compound; space group; case; method; remark; mean distance from O to 3 Al neighbours (for the other of the defect's two O, 64-site cell, one k-point) [Å]; mean distance from O to 3 Al neighbours (for one of the defect's two O, 64-site cell, one k-point) [Å]
zinc-blende AlAs; F-43m; O on As's site next to O on As's site, charge +2, C2v symmetry; HSE06 at r2SCAN's lattice; further local modes may be missing; 1.922; 1.922